| Crystal | Case | Method | Remark | Result |
|---|---|---|---|---|
| reaction HfCp2N* → HfCpN* + (Cp)* on Hf/N-terminated HfN(100) | - | RPBE//rev-vdW-DF2 | this method puts whole depositions too far uphill; an adsorbate's ring lies on the surface, and has nearly left its metal | reaction energy with each species adsorbed separately -0.19 eV |
| reaction Rh(chd)* + O* → Rh* + cyclo[CH(O)CHCH2CH2CHCH]* on Rh(100) | chd: 1,3-cyclohexadiene | RPBE//rev-vdW-DF2 | this method puts whole depositions too far uphill | reaction energy with each species adsorbed separately 0.60 eV |
| the reaction AlHF* → AlF* + H* on Al-terminated D023-ZrAl3(110) | - | r2SCAN+rVV10//rev-vdW-DF2 | this method puts whole depositions too far uphill | reaction energy with each species adsorbed separately 0.14 eV |
| otherwise H-saturated Ge(110) | reaction GeCl2(g) → GeCl2* (addition to dangling bonds; the Ge atom bridges the two sites) at two bonded surface atoms (bare Ge and bare Ge), lateral cell area of 1.36 nm² | RPBE//r2SCAN+rVV10 | not checked against measurements | reaction energy ΔE, separated reactants → product 0.02 eV |
| CH3OH(ads) → CH3(ads) + OH(ads) on Ru(10-15) at an acac precoverage of 1.8 nm⁻² | 1.69 nm² cell, acac: acetylacetonate | rev-vdW-DF2 | not checked against measurements | reaction energy with each species adsorbed separately -1.02 eV |
| reaction AlI3* + CuI* → AlI4* + Cu* on Al/Cu-terminated θ-CuAl2(101) | - | r2SCAN+rVV10//rev-vdW-DF2 | this method puts whole depositions too far uphill | reaction energy with each species adsorbed separately 1.11 eV |
| reaction Al(EtCp)(CH3)2* → Al(CH3)2* + (EtCp)* on Al/Ru-terminated RuAl(110) | - | rev-vdW-DF2 | this method puts whole depositions too far uphill; an adsorbate's ring lies on the surface, and has nearly left its metal | reaction energy with each species adsorbed separately -0.34 eV |
| Cl atom transfer from adsorbed AlHCl to the Al-terminated NiAl(100) surface, leaving AlH* | - | r2SCAN+rVV10//rev-vdW-DF2 | this method puts whole depositions too far uphill | reaction energy with each species adsorbed separately -0.30 eV |
| CO2* → CO* + O* step on an Ir(111) surface pre-dosed with 3.9 CO per nm² | lateral cell area: 1.03 nm² | RPBE//rev-vdW-DF2 | not checked against measurements | reaction energy with each species adsorbed separately 0.05 eV |
| the reaction Si2H6* → SiH3SiH2* + H* on Si-terminated NbSi2(10-12) precovered with 7.8 CH3 per nm² | 1.53 nm² cell | rev-vdW-DF2 | not checked against measurements; the surface itself rearranges; an adsorbed state may be short-lived; it may split as it lands; the layer rearranges into a higher form than its reference, and a lower one may exist; may include a further rebuilding of the surface | reaction energy with each species adsorbed separately -0.77 eV |
| CH3Br* → CH3* + Br* on the Sc/Si-terminated ScSi(010) surface (lattice constants c < a < b) | - | RPBE//rev-vdW-DF2 | not checked against measurements | reaction energy with each species adsorbed separately -2.56 eV |